crystal & symmetry & functional & volume [Å³/atom] \\
\hline
PbInN & P4/nmm & r2SCAN & 20.6 \\
ZrHfSi$_4$C$_6$ & Cm & r2SCAN & 12.1 \\